Calculated properties

r2SCAN+rVV10 run on InS in P63/mmc, at 300 K finished: lattice thermal conductivity (a) = 14 W/(m K), lattice thermal conductivity (b) = 14 W/(m K), lattice thermal conductivity (c) = 2.1 W/(m K)
r²SCAN run on CaAgF4 in I4/mcm, at 300 K finished: lattice thermal conductivity = 4.1 W/(m K), isotopically pure lattice thermal conductivity = 4.1 W/(m K), lattice thermal conductivity in 100 nm grains = 2.9 W/(m K), lattice thermal diffusivity = 1.5 mm²/s, isochoric heat capacity = 2.67 MJ/(m³ K), heat capacity weighted anharmonic linewidth percent of frequency = 3.0
r²SCAN run on ordered Mg0.5Zn0.5SiAs2 in No. 82, at a temperature of 300 K finished: lattice thermal conductivity = 16 W/(m K), isotopically pure lattice thermal conductivity = 17 W/(m K), lattice thermal conductivity in 100 nm grains = 6.2 W/(m K), lattice thermal diffusivity = 9.9 mm²/s, isochoric heat capacity = 1.65 MJ/(m³ K), heat capacity weighted anharmonic linewidth percent of frequency = 0.62
r2SCAN+rVV10 run on Nb2O5 in P21/m, at 300 K finished: lattice thermal conductivity (a) = 5.6 W/(m K), lattice thermal conductivity (b) = 11 W/(m K), lattice thermal conductivity (c) = 2.0 W/(m K); vs experiment: Nb2O5 (amorphous): thermal conductivity = 1 W/(m K) (film, 298 K, before heating, picosecond thermoreflectance), thermal conductivity = 1.1 W/(m K) (film, 298 K, after heating to 500 C, picosecond thermoreflectance)
r²SCAN run on rubidium gold silicide Rb3AuSi4 in No. 59, at a temperature of 300 K finished: lattice thermal conductivity = 0.63 W/(m K), isotopically pure lattice thermal conductivity = 0.63 W/(m K), lattice thermal conductivity in 100 nm grains = 0.50 W/(m K), lattice thermal diffusivity = 0.52 mm²/s, isochoric heat capacity = 1.20 MJ/(m³ K), heat capacity weighted anharmonic linewidth percent of frequency = 4.5
r2SCAN+U run on GeMnO6Ti in No. 102, at a temperature of 300 K finished: lattice thermal conductivity (a) = 17 W/(m K), lattice thermal conductivity (b) = 17 W/(m K), lattice thermal conductivity (c) = 21 W/(m K)
r²SCAN run on ordered Mg0.75Zn0.25O in No. 221, at a temperature of 600 K finished: lattice thermal conductivity = 10 W/(m K), isotopically pure lattice thermal conductivity = 10 W/(m K), lattice thermal conductivity in 100 nm grains = 6.3 W/(m K), lattice thermal diffusivity = 2.5 mm²/s, isochoric heat capacity = 4.10 MJ/(m³ K), heat capacity weighted anharmonic linewidth percent of frequency = 3.7
r2SCAN+U run on CoMnO6Te in No. 102, at a temperature of 300 K finished: lattice thermal conductivity (a) = 22 W/(m K), lattice thermal conductivity (b) = 22 W/(m K), lattice thermal conductivity (c) = 26 W/(m K)
r²SCAN run on Li2Si3O7 (lithium trisilicate) in No. 57, at a temperature of 600 K finished: lattice thermal conductivity (a) = 2.3 W/(m K), lattice thermal conductivity (b) = 3.0 W/(m K), lattice thermal conductivity (c) = 2.8 W/(m K)
r2SCAN+U run on brownmillerite-type Ca2Cr2O5, at a temperature of 300 K finished: lattice thermal conductivity = 3.7 W/(m K), isotopically pure lattice thermal conductivity = 3.7 W/(m K), lattice thermal conductivity in 100 nm grains = 3.0 W/(m K), lattice thermal diffusivity = 1.4 mm²/s, isochoric heat capacity = 2.65 MJ/(m³ K), heat capacity weighted anharmonic linewidth percent of frequency = 3.0
r²SCAN run on calcium magnesium gallium nitride CaMg2Ga2N4 in No. 8, at a temperature of 300 K finished: lattice thermal conductivity (a) = 7.2 W/(m K), lattice thermal conductivity (b) = 14 W/(m K), lattice thermal conductivity (c) = 7.9 W/(m K)
r²SCAN run on strontium zinc nitride Sr2ZnN2 in No. 139, at a temperature of 600 K finished: lattice thermal conductivity (a) = 3.2 W/(m K), lattice thermal conductivity (b) = 3.2 W/(m K), lattice thermal conductivity (c) = 4.1 W/(m K)
r2SCAN+U run on chromium tin oxide CrSnO2 in No. 194, at a temperature of 300 K (remark: metallic, and in good metals electrons carry most of the heat; the lattice part leaves out scattering by electrons, so may be too high) finished: lattice thermal conductivity (a) = 32 W/(m K), lattice thermal conductivity (b) = 32 W/(m K), lattice thermal conductivity (c) = 15 W/(m K)
r²SCAN run on AlCuSeTe in No. 9, at a temperature of 300 K finished: lattice thermal conductivity (a) = 6.5 W/(m K), lattice thermal conductivity (b) = 6.1 W/(m K), lattice thermal conductivity (c) = 7.1 W/(m K)
r2SCAN+U run on TmCrO3 in Pnma, at 600 K finished: lattice thermal conductivity = 4.0 W/(m K), isotopically pure lattice thermal conductivity = 4.0 W/(m K), lattice thermal conductivity in 100 nm grains = 2.9 W/(m K), lattice thermal diffusivity = 1.1 mm²/s, isochoric heat capacity = 3.60 MJ/(m³ K), heat capacity weighted anharmonic linewidth percent of frequency = 3.3
r2SCAN+rVV10 run on tantalum telluride Ta2Te3 in No. 12, at a temperature of 600 K (remark: metallic, and in good metals electrons carry most of the heat; by r2SCAN, their part is 3.4 W/(m K) at 300 K; the lattice part leaves out scattering by electrons, so may be too high) finished: lattice thermal conductivity = 2.4 W/(m K), isotopically pure lattice thermal conductivity = 2.4 W/(m K), lattice thermal conductivity in 100 nm grains = 1.7 W/(m K), lattice thermal diffusivity = 1.6 mm²/s, isochoric heat capacity = 1.55 MJ/(m³ K), heat capacity weighted anharmonic linewidth percent of frequency = 2.1
r2SCAN+U run on NaCoF3 in Pnma, at 300 K finished: lattice thermal conductivity (a) = 2.5 W/(m K), lattice thermal conductivity (b) = 2.7 W/(m K), lattice thermal conductivity (c) = 2.6 W/(m K)
r²SCAN run on Cu2ZnSiTe2S2 in C2, at 600 K finished: lattice thermal conductivity = 2.7 W/(m K), isotopically pure lattice thermal conductivity = 2.7 W/(m K), lattice thermal conductivity in 100 nm grains = 1.6 W/(m K), lattice thermal diffusivity = 1.5 mm²/s, isochoric heat capacity = 1.85 MJ/(m³ K), heat capacity weighted anharmonic linewidth percent of frequency = 6.3
r²SCAN run on calcium tin oxide Ca2Sn3O8 in No. 12, at a temperature of 600 K finished: lattice thermal conductivity = 5.0 W/(m K), isotopically pure lattice thermal conductivity = 5.1 W/(m K), lattice thermal conductivity in 100 nm grains = 3.6 W/(m K), lattice thermal diffusivity = 1.8 mm²/s, isochoric heat capacity = 2.78 MJ/(m³ K), heat capacity weighted anharmonic linewidth percent of frequency = 2.9
r2SCAN+rVV10 run on BaCl2 in P-62m, at 300 K finished: lattice thermal conductivity = 0.83 W/(m K), isotopically pure lattice thermal conductivity = 0.84 W/(m K), lattice thermal conductivity in 100 nm grains = 0.70 W/(m K), lattice thermal diffusivity = 0.60 mm²/s, isochoric heat capacity = 1.39 MJ/(m³ K), heat capacity weighted anharmonic linewidth percent of frequency = 5.4
r²SCAN run on cubic magnesium germanide, at a temperature of 600 K finished: lattice thermal conductivity = 4.9 W/(m K), isotopically pure lattice thermal conductivity = 5.0 W/(m K), lattice thermal conductivity in 100 nm grains = 3.9 W/(m K), lattice thermal diffusivity = 2.6 mm²/s, isochoric heat capacity = 1.89 MJ/(m³ K), heat capacity weighted anharmonic linewidth percent of frequency = 2.6
r2SCAN+U run on cobalt manganese chromium oxide CoMnCrO4 in No. 91, at a temperature of 300 K finished: lattice thermal conductivity = 16 W/(m K), isotopically pure lattice thermal conductivity = 16 W/(m K), lattice thermal conductivity in 100 nm grains = 8.2 W/(m K), lattice thermal diffusivity = 5.6 mm²/s, isochoric heat capacity = 2.95 MJ/(m³ K), heat capacity weighted anharmonic linewidth percent of frequency = 1.4
r2SCAN+rVV10 run on CaI2 (calcium iodide) in No. 164, at a temperature of 300 K finished: lattice thermal conductivity = 2.3 W/(m K), isotopically pure lattice thermal conductivity = 2.3 W/(m K), lattice thermal conductivity in 100 nm grains = 1.8 W/(m K), lattice thermal diffusivity = 2.3 mm²/s, isochoric heat capacity = 1.00 MJ/(m³ K), heat capacity weighted anharmonic linewidth percent of frequency = 1.8
r²SCAN run on Fe2GeS4 in Pnma, at 600 K finished: lattice thermal conductivity (a) = 0.94 W/(m K), lattice thermal conductivity (b) = 1.3 W/(m K), lattice thermal conductivity (c) = 1.6 W/(m K)
r2SCAN+rVV10 run on AgCuGeTe4Zn in No. 82, at a temperature of 300 K finished: lattice thermal conductivity = 3.2 W/(m K), isotopically pure lattice thermal conductivity = 3.3 W/(m K), lattice thermal conductivity in 100 nm grains = 1.8 W/(m K), lattice thermal diffusivity = 2.3 mm²/s, isochoric heat capacity = 1.41 MJ/(m³ K), heat capacity weighted anharmonic linewidth percent of frequency = 2.1
r²SCAN run on Ca9F14O2 in No. 147, at a temperature of 300 K finished: lattice thermal conductivity (a) = 2.7 W/(m K), lattice thermal conductivity (b) = 2.7 W/(m K), lattice thermal conductivity (c) = 2.8 W/(m K)
r²SCAN run on Gd2SiO5 (gadolinium oxyorthosilicate) in No. 15, at a temperature of 300 K finished: lattice thermal conductivity = 3.1 W/(m K), isotopically pure lattice thermal conductivity = 3.1 W/(m K), lattice thermal conductivity in 100 nm grains = 2.2 W/(m K), lattice thermal diffusivity = 1.4 mm²/s, isochoric heat capacity = 2.20 MJ/(m³ K), heat capacity weighted anharmonic linewidth percent of frequency = 2.0; vs experiment: Gd2SiO5 (monoclinic, P21/c): thermal conductivity = 4.5 W/(m K) (single crystal, 303 K, undoped)
r2SCAN+U run on MnO4Sb in No. 65, at a temperature of 300 K finished: lattice thermal conductivity (a) = 34 W/(m K), lattice thermal conductivity (b) = 12 W/(m K), lattice thermal conductivity (c) = 68 W/(m K)
r²SCAN run on NdZnPO in R-3m, at 300 K finished: lattice thermal conductivity = 9.6 W/(m K), isotopically pure lattice thermal conductivity = 9.9 W/(m K), lattice thermal conductivity in 100 nm grains = 5.1 W/(m K), lattice thermal diffusivity = 4.6 mm²/s, isochoric heat capacity = 2.06 MJ/(m³ K), heat capacity weighted anharmonic linewidth percent of frequency = 1.8
r²SCAN run on manganese gallium aluminum sulfide MnGa2AlS6 in No. 15, at a temperature of 600 K finished: lattice thermal conductivity (a) = 2.1 W/(m K), lattice thermal conductivity (b) = 2.2 W/(m K), lattice thermal conductivity (c) = 2.6 W/(m K)
r²SCAN run on O6PdSe2Sr in No. 15, at a temperature of 300 K finished: lattice thermal conductivity = 2.5 W/(m K), isotopically pure lattice thermal conductivity = 2.5 W/(m K), lattice thermal conductivity in 100 nm grains = 2.0 W/(m K), lattice thermal diffusivity = 1.2 mm²/s, isochoric heat capacity = 2.02 MJ/(m³ K), heat capacity weighted anharmonic linewidth percent of frequency = 2.5
r²SCAN run on nickel hafnium sulfide NiHf2S4 in No. 8, at a temperature of 300 K finished: lattice thermal conductivity (a) = 7.4 W/(m K), lattice thermal conductivity (b) = 11 W/(m K), lattice thermal conductivity (c) = 9.2 W/(m K)